Calculated properties

Within DD-PBE0 on HSE06 geometries, a lithium-for-zinc substitution in GaInO4Zn (space group No. 10) (Ga and Zn ordered in rows, charge 0, spin 1/2, about C1 symmetry, nucleus: Li with 4 O at 1.95 to 2.03 Å, part of the defect, 2.03 Å from the atom with the most spin) is found to have a ⁷Li isotropic hyperfine coupling constant of -2.92 MHz, a dipolar HFCC A_dip of ⁷Li (A∥ = A_iso + 2A_dip) of 2.53 MHz, a ⁷Li quadrupole coupling constant (QCC) of -0.13 MHz and a Voronoi atomic spin population ρ of -0.005 electrons.